Calculated properties

We ran HSE06@PBE on the (11-20) surface of ordered In0.5Ga0.5P (P3m1) (t_film = 8.1 Å) and found that its ionisation energy is 5.83 eV.

When a 2D slab of MoS5SeW2 is calculated with DFT-PBE (remark: doubtful), the ionisation energy is 5.82 eV.